Au4CuSi [P4/mmm] by r2SCAN+SOC -> DOS within ~0.2 eV of E_F 0.359 states/eV per atom
SnIn2S2Te2 [R3m] by vdW-DF-cx -> DOS within ~0.2 eV of E_F 0.281 states/eV per atom
WCoP [P-62m] by DFT-r2SCAN -> DOS within ~0.2 eV of E_F 0.587 states/eV per atom
TaNbTiN3 [Amm2] by DFT (LDA) -> DOS within ~0.2 eV of E_F 0.483 states/eV per atom